Calculated properties

PET-OMat-S (machine-learned potential) predicts that MnFe2Ni (space group Pmmm) has an E_f of 0.0 eV per atom.